| formula | space group | case | theory | result | experiment |
|---|---|---|---|---|---|
| TlInSe | P21/m | - | HSE06 | volume 32 Å³/atom | - |
| VHf2S2Se4 | C2 | - | LDA | magnetic moment 0.1 μB/atom | - |
| orthorhombic CaCu2GeS4 | I222 | - | PBEsol | electron effective mass 0.22 m_e | - |
| Nb2TaMo3 | P4mm | - | PET-OMat-S (machine-learned potential) | volume 17 Å³/atom | - |
| hexagonal SiO2 (silica) | P6322 | - | DD-PBE0 | calculated band gap 10.4 eV | SiO2 (hexagonal, P3121): band gap 8.9 eV (direct) |
| Gd3Pd5RhIn3 | Imm2 | - | PBEsol | volume 19 Å³/atom | - |
| tetragonal Al4Cu4Mo3V | I4mm | - | PBEsol | volume 14 Å³/atom | - |
| orthorhombic GaInLu2N4 | Amm2 | - | HSE12s+SOC | calculated smallest direct gap 2.567 eV; hole mass (harmonic mean over directions) 0.972 m_e; shear modulus (Hill average) 48.99 GPa; Young's modulus (Hill average) 132.1 GPa; Poisson's ratio (Hill average) 0.348; longitudinal speed of sound in a polycrystal 5.075 km/s | - |
| orthorhombic NbNiTa | Ima2 | - | HISS | volume 15 Å³/atom | - |
| tetragonal CdGeRb2Se4 | I-42m | - | PBEsol | bulk modulus 22 GPa | - |
| Si2GeSn | P3m1 | -3% biaxial strain in the (10-10) plane | LDA+SOC | density of states within about 0.2 eV of the Fermi level 0.151 states/eV per atom; mean Fermi velocity 4.345 10⁵ m/s | - |
| tetragonal ordered Rb1.5K0.5Se | P-4m2 | - | r2SCAN | density 2.977 g/cm³; mean distance to the nearest neighbour 3.442 Å; lattice constant a 5.635 Å; lattice constant c 7.967 Å; mean distance from the Se site to its 8 nearest neighbours 3.451 Å | - |